Within rev-vdW-DF2, an ordered monolayer of the carboxylic acid C7HF5O2 (R-COOH → RCOO* + H*, R = pentafluorophenyl, H* on a surface anion) on unfunctionalized GaN(10-10) (2.43 molecules/nm², 2 per cell) (remark: this kind of calculation missed its lab check) is found to have a SAM thickness (uncoated surface's top atom to molecules' top atom, H atoms excluded) of 5.1 Å.

the aqueous oxidation of the Si-Ge bond of SiH2(GeH3)-GeH3 (a cluster model of SiGe) by H2O2 (6 further explicit waters, etchant at 1 mol/L, multistep oxidation) was studied in PBE0-D3(BJ)/SMD//B3LYP-D4 (remark: this method missed its lab check; a structure keeps a stray imaginary mode), where its G_rel of the product complex (25 °C, reference: infinitely separated reactants) equals -373.3 kJ mol⁻¹.